orthorhombic Si2 Ti1 Zr1 (Pmn2$_{1}$)
functional: DFT (PBEsol)
lowest optical phonon at the zone centre (negative if imaginary): 159.7 cm⁻¹